Calculated properties

amorphous Ga-Zn-O with Ga:Zn = 1:1, Ga atom (with a share of the trapped electrons; neighbours O at 1.87, 1.91 and 1.93 Å; nearest metal Ga at 2.49 Å; 2.54 Å from the defect) at interstitial H (charge -1; as a hydroxyl; nearest metals Ga at 2.5 Å, Zn at 2.6 Å, Zn at 2.8 Å, Zn at 2.8 Å and Ga at 3.1 Å)
functional: r²SCAN
remark: not checked against measurements; a learned potential made the glass; metals trap two of the electrons; includes a lasting rearrangement of the glass; without the cell's charged background, about 0.2 eV higher per unit of positive charge; with the core hole its sign may differ
initial-state gallium 1s core-electron binding energy minus its mean value in the film without defects: -0.06 eV
ΔE_B(Ga 1s, initial state) with respect to the same site in the defect-free cell: 0.35 eV

a-InGaZnO (In:Ga:Zn = 2:3:1), Ga atom (bonded to 4 O; 2.32 Å from the defect) at interstitial H (charge -1; as a hydroxyl; nearest metals Ga at 2.3 Å, Ga at 2.4 Å, In at 2.7 Å, In at 2.8 Å and In at 3.0 Å)
functional: r²SCAN
remark: not checked against measurements; a learned potential made the glass; metals trap two of the electrons, and in HSE06 such forms are almost never as stable as charge +1; includes a lasting rearrangement of the glass; without the cell's charged background, about 0.2 eV higher per unit of positive charge; with the core hole its sign may differ
initial-state gallium 1s core-electron binding energy minus its mean value in the film without defects: 0.17 eV
ΔE_B(Ga 1s, initial state) with respect to the same site in the defect-free cell: 0.39 eV

amorphous In-Ga-Zn oxide (In:Ga:Zn = 1:1:4), Ga atom (neighbours O at 1.81, 1.82, 1.85 and 1.87 Å; nearest metal Zn at 3.10 Å), defect-free, quenched sample 6
functional: r²SCAN
remark: not checked against measurements; a learned potential made the glass
initial-state gallium 1s core-electron binding energy minus its mean value in the film without defects: -0.41 eV

amorphous In-Ga-Zn oxide (In:Ga:Zn = 1:4:1), Ga atom (bonded to 5 O; 3.88 Å from the defect) at interstitial H (charge -1; as H on metal; nearest metals Ga at 1.7 Å, Zn at 1.8 Å, Ga at 2.8 Å, Ga at 3.0 Å and Ga at 3.1 Å)
functional: r²SCAN
remark: not checked against measurements; a learned potential made the glass; usually not the lowest form at this charge; without the cell's charged background, about 0.2 eV higher per unit of positive charge; with the core hole its sign may differ
initial-state gallium 1s core-electron binding energy minus its mean value in the film without defects: -0.42 eV
ΔE_B(Ga 1s, initial state) with respect to the same site in the defect-free cell: -0.01 eV

a-InGaZnO (In:Ga:Zn = 1:3:2), Ga atom (bonded to 4 O; 3.10 Å from the defect) at interstitial H (charge -1; as a hydroxyl; nearest metals Ga at 2.3 Å, Zn at 2.4 Å, Zn at 2.7 Å, In at 2.8 Å and Ga at 2.8 Å)
functional: r²SCAN
remark: not checked against measurements; a learned potential made the glass; metals trap two of the electrons, and in HSE06 such forms are almost never as stable as charge +1; includes a lasting rearrangement of the glass; without the cell's charged background, about 0.2 eV higher per unit of positive charge; with the core hole its sign may differ
initial-state gallium 1s core-electron binding energy minus its mean value in the film without defects: 0.00 eV
ΔE_B(Ga 1s, initial state) with respect to the same site in the defect-free cell: 0.10 eV

low-density amorphous InGaZnO4 (5.24 g/cm³), Ga atom (bonded to 4 O; 3.46 Å from the defect) at an O vacancy with one H 3.9 Å away (charge -1; as H on metal; the missing O was bonded to 2 In and 1 Ga; the metals nearest to the vacant site are In at 1.6 Å, In at 2.0 Å, In at 2.9 Å, In at 3.5 Å and Ga at 3.5 Å)
functional: r²SCAN
remark: not checked against measurements; a learned potential made the glass; metals trap two of the electrons, and in HSE06 such forms are almost never as stable as charge +1; without the cell's charged background, about 0.2 eV higher per unit of positive charge; with the core hole its sign may differ
initial-state gallium 1s core-electron binding energy minus its mean value in the film without defects: -0.08 eV
ΔE_B(Ga 1s, initial state) with respect to the same site in the defect-free cell: -0.24 eV

a-InGaZnO (In:Ga:Zn = 3:2:1), Ga atom (bonded to 4 O; 2.37 Å from the defect) at interstitial H (charge -1; as H on metal; nearest metals In at 1.8 Å, Ga at 2.4 Å, Ga at 2.9 Å, In at 2.9 Å and Zn at 3.0 Å)
functional: r²SCAN
remark: not checked against measurements; a learned potential made the glass; usually not the lowest form at this charge; without the cell's charged background, about 0.2 eV higher per unit of positive charge; with the core hole its sign may differ
initial-state gallium 1s core-electron binding energy minus its mean value in the film without defects: 0.28 eV
ΔE_B(Ga 1s, initial state) with respect to the same site in the defect-free cell: 0.02 eV

amorphous In-Ga-O with In:Ga = 1:2, Ga atom (bonded to 4 O; 2.86 Å from the defect) at an O vacancy (charge +2; the missing O was bonded to 2 In and 1 Ga; nearest metals Ga at 2.1 Å, In at 2.2 Å, In at 2.4 Å, Ga at 2.9 Å and Ga at 3.4 Å)
functional: r²SCAN
remark: not checked against measurements; a learned potential made the glass; without the cell's charged background, about 0.2 eV higher per unit of positive charge; with the core hole its sign may differ
initial-state gallium 1s core-electron binding energy minus its mean value in the film without defects: -0.10 eV
ΔE_B(Ga 1s, initial state) with respect to the same site in the defect-free cell: 0.11 eV

a-InGaZnO (In:Ga:Zn = 1:2:1), Ga atom (bonded to 5 O; to 4 O without the defect; 3.47 Å from the defect) at an O vacancy (charge +2; the missing O was bonded to 2 In, 1 Ga and 1 Zn; nearest metals Ga at 2.1 Å, In at 2.3 Å, Zn at 2.6 Å, In at 3.1 Å and Zn at 3.3 Å)
functional: r²SCAN
remark: not checked against measurements; a learned potential made the glass; without the cell's charged background, about 0.2 eV higher per unit of positive charge; with the core hole its sign may differ
initial-state gallium 1s core-electron binding energy minus its mean value in the film without defects: -0.05 eV
ΔE_B(Ga 1s, initial state) with respect to the same site in the defect-free cell: -0.27 eV

amorphous In-Ga oxide (In:Ga = 1:5), Ga atom (bonded to 4 O; to 5 O without the defect; 2.17 Å from the defect) at an O vacancy (charge 0; the missing O was bonded to 3 Ga; nearest metals Ga at 1.7 Å, Ga at 2.2 Å, Ga at 2.2 Å, Ga at 3.4 Å and Ga at 3.5 Å)
functional: r²SCAN
remark: not checked against measurements; a learned potential made the glass; includes a lasting rearrangement of the glass; with the core hole its sign may differ
initial-state gallium 1s core-electron binding energy minus its mean value in the film without defects: 0.24 eV
ΔE_B(Ga 1s, initial state) with respect to the same site in the defect-free cell: 0.38 eV

amorphous Ga2O3, Ga atom (bonded to 4 O; 3.77 Å from the defect) at an O vacancy holding one H (charge -1; as H on metal; the missing O was bonded to 3 Ga; nearest metals Ga at 1.4 Å, Ga at 1.7 Å, Ga at 2.1 Å, Ga at 3.1 Å and Ga at 3.5 Å)
functional: r²SCAN
remark: not checked against measurements; a learned potential made the glass; metals trap two of the electrons; without the cell's charged background, about 0.2 eV higher per unit of positive charge; with the core hole its sign may differ
initial-state gallium 1s core-electron binding energy minus its mean value in the film without defects: 0.12 eV
ΔE_B(Ga 1s, initial state) with respect to the same site in the defect-free cell: 0.20 eV

amorphous Ga-Zn oxide (Ga:Zn = 1:5), Ga atom (bonded to 4 O; 3.21 Å from the defect) at an O vacancy holding one H (charge -1; as H on metal; the missing O was bonded to 4 Zn; nearest metals Zn at 1.6 Å, Zn at 1.8 Å, Zn at 2.1 Å, Zn at 2.3 Å and Zn at 3.1 Å)
functional: r²SCAN
remark: not checked against measurements; a learned potential made the glass; it may ionize in a larger cell; metals trap two of the electrons, and in HSE06 such forms are almost never as stable as charge +1; without the cell's charged background, about 0.2 eV higher per unit of positive charge; with the core hole its sign may differ
initial-state gallium 1s core-electron binding energy minus its mean value in the film without defects: -0.27 eV
ΔE_B(Ga 1s, initial state) with respect to the same site in the defect-free cell: 0.23 eV